Formula	Space group	System	Functional	Work function [eV]
cubic AlNiCoTa	F-43m	(110) surface plane, 6.3 Å film	r2SCAN	4.53